MACE-MPA-0 (machine-learned potential) run on SrCd2O3 (Immm) finished: softest optical mode frequency at q = 0 (negative if unstable) = -122.5 cm⁻¹
rev-vdW-DF2 run on Hf3Se2 (I4/mmm) finished: softest optical mode frequency at q = 0 (negative if unstable) = 73.61 cm⁻¹
PBEsol run on cubic AgLaMg2 (F-43m) finished: softest optical mode frequency at q = 0 (negative if unstable) = 91.03 cm⁻¹, total EPC strength λ = 0.195, electronic MFP λ_e (T = 300 K) = 11.08 nm
r2SCAN+D3(BJ) run on CCl2F2 (Fdd2), at 6 GPa finished: softest optical mode frequency at q = 0 (negative if unstable) = -29.59 cm⁻¹
HSE06 run on tetragonal In2Sr3O5Se (P4/mmm), at the lattice parameters of Ba3In2O5Se finished: softest optical mode frequency at q = 0 (negative if unstable) = -94.90 cm⁻¹
r2SCAN run on triclinic InLiNa2Br2Cl4 (P1), ε_[100] = +1.6%, uniaxial finished: softest optical mode frequency at q = 0 (negative if unstable) = 50.63 cm⁻¹, orientationally averaged electronic relative permittivity ε_r,∞ = 2.719, direction-averaged n(0) = 1.649
MACE-MPA-0 (machine-learned potential) run on Ca3GaO (Pm-3m) finished: softest optical mode frequency at q = 0 (negative if unstable) = 91.95 cm⁻¹
r2SCAN run on ilmenite-type MgGeO3, +3% (10-10) biaxial strain, out-of-plane dimension fixed finished: softest optical mode frequency at q = 0 (negative if unstable) = 184.8 cm⁻¹
PET-MAD-S 1.6 (machine-learned potential) run on rock salt ScS, uniaxially strained by -2.25% along [001], zero transverse strain finished: softest optical mode frequency at q = 0 (negative if unstable) = 321.5 cm⁻¹
r2SCAN run on tetragonal In6ZnSiN8 (P-42m) finished: softest optical mode frequency at q = 0 (negative if unstable) = 91.48 cm⁻¹, average κ_L at room temperature = 34.63 W m⁻¹ K⁻¹, lattice thermal conductivity perpendicular to the c axis at room temperature = 34.92 W m⁻¹ K⁻¹, lattice contribution to the c-axis thermal conductivity at room temperature = 34.07 W m⁻¹ K⁻¹, isotopically pure lattice thermal conductivity κ_pure at room temperature, averaged over x, y and z = 35.11 W m⁻¹ K⁻¹
r2SCAN+rVV10 run on GeSb2Te4 (R3m), +2% biaxial strain in the (0001) plane finished: softest optical mode frequency at q = 0 (negative if unstable) = 34.27 cm⁻¹
PBEsol run on cubic AlGaZnRu (F-43m) finished: softest optical mode frequency at q = 0 (negative if unstable) = 104.5 cm⁻¹
r2SCAN run on orthorhombic NiIrW2 (Pmm2), ε_[100] = +1.5%, uniaxial finished: softest optical mode frequency at q = 0 (negative if unstable) = 90.88 cm⁻¹
MACE-MPA-0 (machine-learned potential) run on VMnCd (I4mm) finished: softest optical mode frequency at q = 0 (negative if unstable) = 114.5 cm⁻¹
r2SCAN run on hexagonal NiCuV (P-6m2), at the lattice parameters of VPtNi finished: softest optical mode frequency at q = 0 (negative if unstable) = -140.9 cm⁻¹
PET-MAD-S 1.6 (machine-learned potential) run on trigonal Pt2Sc3 (P-3m1) finished: softest optical mode frequency at q = 0 (negative if unstable) = 97.73 cm⁻¹
rVV10 run on monoclinic P (P2/m), ε_[010] = +1%, uniaxial finished: softest optical mode frequency at q = 0 (negative if unstable) = 144.2 cm⁻¹
WC run on cubic SnMnF6 (Fm-3m) (remark: not the ground state) finished: softest optical mode frequency at q = 0 (negative if unstable) = -38.35 cm⁻¹
r2SCAN run on monoclinic PtLi2O3 (C2/m) finished: softest optical mode frequency at q = 0 (negative if unstable) = 153.4 cm⁻¹, orientationally averaged electronic relative permittivity ε_r,∞ = 5.042, direction-averaged n(0) = 2.245
MACE-MPA-0 (machine-learned potential) run on rhombohedral SnGe3Si6 (R3m), (0001)-plane biaxial strain: +2.4% finished: softest optical mode frequency at q = 0 (negative if unstable) = 51.42 cm⁻¹
PET-MAD-S 1.6 (machine-learned potential) run on B4N2PAs (P3m1), +1.5% shear strain between [11-20] and [0001] finished: softest optical mode frequency at q = 0 (negative if unstable) = 138.1 cm⁻¹
PBEsol run on Na2CuBi (Cmcm) finished: softest optical mode frequency at q = 0 (negative if unstable) = 56.23 cm⁻¹
r2SCAN run on tetragonal Ga4Co3Ti (P4/mmm), at the lattice parameters of MnCo3Ga4 (remark: doubtful: a control may not isolate what it is meant to, or may not be quite as described) finished: softest optical mode frequency at q = 0 (negative if unstable) = 98.59 cm⁻¹
PET-MAD-S 1.6 (machine-learned potential) run on monoclinic Zn2HgCd3Te6 (Cm), (100)-plane biaxial strain: +2% finished: softest optical mode frequency at q = 0 (negative if unstable) = 28.32 cm⁻¹